Calculated properties

Within transition-state theory on ωB97M-V//r2SCAN+rVV10, H2 adsorbed on methylated amorphous SiO2 (a model of SiOCH), with 2.8 Si-CH3 and 1.4 OH per nm², carrying the product of O-H* + Ru(EtCp)(dmpd) → O-Ru(EtCp)* + Hdmpd (1.45 nm² cell) (remark: not checked against measurements; one patch of a glass that a learned potential made; the precursor's own reaction is doubtful; the slab may have a lower form) is found to have a kB T² d ln k_des/dT for molecular desorption at 250 °C of 0.37 eV, a log10 of the rate coefficient for molecular desorption in s⁻¹ at 150 °C of 10.9, a log10 of the rate coefficient for molecular desorption in s⁻¹ at 250 °C of 11.7, a log10 of the rate coefficient for molecular desorption in s⁻¹ at 350 °C of 12.3 and a log10 of the rate coefficient for molecular desorption in s⁻¹ at 450 °C of 12.7.